We ran PET-OMat-S (machine-learned potential) on Ru3Pt2Ag (Cm) (remark: without LO-TO splitting) and found that its highest Γ-point phonon frequency is 223 cm^-1.

When intermetallic VPd3 (P6_3/mmc, no. 194) is calculated with GGA-PBEsol (remark: without LO-TO splitting), the highest Γ-point phonon frequency is 246 cm^-1.

We ran GGA-PBEsol on the scandium telluride Sc2Te3 (P2_1/m, no. 11) (remark: without LO-TO splitting) and found that its highest Γ-point phonon frequency is 265 cm^-1.

When CoAsTe (P2_13, no. 198) is calculated with MACE-MPA-0 (machine-learned potential) (remark: without LO-TO splitting), the highest Γ-point phonon frequency is 233 cm^-1.

When intermetallic Ti4RuPd (P4/mmm, no. 123) is calculated with MACE-MPA-0 (machine-learned potential) (remark: without LO-TO splitting), the highest Γ-point phonon frequency is 317 cm^-1.

We ran GGA-PBEsol on intermetallic PtCu6 (R-3, no. 148) (remark: without LO-TO splitting) and found that its highest Γ-point phonon frequency is 234 cm^-1.

When intermetallic La3RhIn3Sn2 (P-62m, no. 189) is calculated with GGA-PBEsol (remark: without LO-TO splitting), the highest Γ-point phonon frequency is 156 cm^-1.

We ran GGA-PBEsol on intermetallic Hf2TaIr (P4/mmm, no. 123) (remark: without LO-TO splitting) and found that its highest Γ-point phonon frequency is 174 cm^-1.

When intermetallic Pt8PdCu2 (C2/m, no. 12) is calculated with PET-OMAD-S (machine-learned potential) (remark: without LO-TO splitting), the highest Γ-point phonon frequency is 204 cm^-1.

We ran GGA-PBEsol on intermetallic Ti5CuAl4 (P4/mmm, no. 123) (remark: without LO-TO splitting) and found that its highest Γ-point phonon frequency is 320 cm^-1.

When LaNi4Si2 (I4/mcm) is calculated with GGA-PBEsol (remark: without LO-TO splitting), the highest Γ-point phonon frequency is 336 cm^-1.

When the strontium ruthenium rhodium phosphide SrRuRhP2 (I-4m2, no. 119) is calculated with PET-MAD-S 1.6 (machine-learned potential) (remark: without LO-TO splitting), the highest Γ-point phonon frequency is 391 cm^-1.